We ran DFT (r2SCAN) on Sr$_{4}$Rh$_{2}$Zn$_{3}$ [C2/m, no. 12] and found that its second-order elastic constant C$_{44}$ is 15.2 GPa, its second-order elastic constant C$_{55}$ is 20.1 GPa, its second-order elastic constant C$_{66}$ is 21.6 GPa, its second-order elastic constant C$_{15}$ is -2.1 GPa, its second-order elastic constant C$_{25}$ is -5.4 GPa and its second-order elastic constant C$_{35}$ is 6.3 GPa.

When ErTb₂K₃O₆ [C2/m] is calculated with hybrid DFT (HSE06) (remark: 4f levels left out), the theoretical minimum direct energy gap is 5.64 eV.

We ran DFT (r2SCAN) on K$_{2}$PbMgO$_{4}$ [P2/m, no. 10] and found that its E$_{f}$ is -1.8 eV/atom.

When Nb$_{8}$W$_{2}$Mo [C2/m, no. 12] is calculated with DFT (r2SCAN) (remark: metallic, and in good metals electrons carry most of the heat), the Pugh ratio (K/G) is 4.91, the longitudinal sound velocity is 4.96 km s⁻¹, the shear wave velocity is 1.98 km s⁻¹, the Debye-averaged speed of sound is 2.25 km s⁻¹, the Debye characteristic temperature is 259 K and the κ$_{L}$,min is 0.74 W/(m·K).